Computed values

Crystal	Space group	Case	Functional	Remark	Result
Co(0001) at zero adsorbate coverage	-	removal of one surface atom as Co(g), cell area 0.63 nm²	RPBE//r2SCAN+rVV10	not checked against measurements; an upper bound	removal energy at the easiest site found, with any ligands taken from the surface 5.55 eV
(001)-oriented polar orthorhombic ZrO2 (space group Pca2_1) between short-circuited zirconium-terminated ZrN(111) electrodes	-	8 cation layers thick, ZrN (NaCl structure) strained to the film's in-plane lattice, single-domain state, abrupt interfaces, polarization zero at cubic fluorite	RPBE on r2SCAN+rVV10 geometries	the same calculation in r2SCAN+rVV10 missed its lab check; the electrode is strained by up to 6.2%; a band edge is near the Fermi level in r2SCAN+rVV10, so carriers may spill into the film; electrons in the film probably pin an interface's barrier; includes any change in the interface's bonding	switching-induced shift of the electron injection barrier (P away from minus toward the electrode) 0.54 eV
monoclinic zirconium oxide	-	Te_{O} defect, charge -1, spin 1/2, on the O site with 3 Zr at a mean 2.09 Å, about C1 symmetry, nucleus: Zr with 7 O at 2.04 to 2.39 Å and 1 Te at 3.41 Å, 4.12 Å from the atom with the most spin	DD-PBE0 on HSE06 geometries	-	spin density integrated over the atom's Voronoi cell 0.025 electrons
a-In-Zn-O (cation ratio In:Zn = 1:5)	-	Zn atom (neighbours O at 1.98, 1.99 and 2.01 Å; H at 1.66 Å; nearest metal Zn at 2.69 Å; 1.66 Å from the defect) at an O vacancy holding two H (charge +2; as one H on metal and a hydroxyl; the missing O was bonded to 4 Zn; nearest metals Zn at 1.9 Å, Zn at 2.0 Å, Zn at 2.2 Å, Zn at 2.4 Å and Zn at 2.7 Å)	HSE06 ΔSCF on r2SCAN geometries	not checked against measurements; a learned potential made the glass; without the cell's charged background, about 0.2 eV higher per unit of positive charge	Zn 2p BE shift vs. mean Zn BE of the defect-free film 0.37 eV
Ta (elemental tantalum)	Im-3m, #229	Ru_Ta at a ⟨100⟩-type edge dislocation, slip vector ⟨100⟩ on (011), line sense along ⟨011⟩, one defect per 9.3 Å of dislocation length	GGA-PBEsol	-	d_NN(Ru) in the bulk 2.78 angstrom; Löwdin partial charge of Ru in bulk material 0.18 e
substitutional H on an O site in amorphous indium titanium oxide (In/Ti = 5/1)	-	-	HISS	a learned potential made the glass; not checked against measurements; leaves out levels buried in the valence band; some of its traps are shallow in r2SCAN, and may ionise in a larger cell	inter-site standard deviation of the occupied defect-state Kohn-Sham eigenvalue, charge -1 0.26 eV
a-Ga-Zn-O (cation ratio Ga:Zn = 1:2)	-	Zn atom (bonded to 4 O at 1.89 to 2.03 Å), no defects, quench #6	HSE06 on r2SCAN geometries	such values missed their lab check; a learned potential made the glass	⁶⁷Zn NQCC (C_Q) 18.9 MHz
a bilayer of GaSe-type In2SeTe (Te-In-In-Se from the bottom) on GaSe-type In2SeTe (Se-In-In-Te from the bottom) sliding from AbbA BccB to AbbA CaaC stacking	-	sites lettered from the bottom, anions in capitals	rev-vdW-DF2	the same calculation in r2SCAN+rVV10 missed its lab check; sensitive to the choice of valence shells	shear domain wall width (Frenkel-Kontorova model) 3.29 nm